Calculated properties

When AlBiO₃ (Pca2₁, No. 29) is calculated with r2SCAN, the mean atomic volume is 15.6 Å³/atom. We ran r2SCAN+U on Ac₄Mn₃NiO₁₂ (P4/mnc, No. 128) and found that its mean atomic volume is 12.4 Å³/atom. We ran r2SCAN+rVV10 on BF₆P (P2₁2₁2₁, No. 19) and found that its mean atomic volume is 14.1 Å³/atom. When AgCo2O4 (C2/m) is calculated with r2SCAN+U, the mean atomic volume is 10.7 Å³/atom.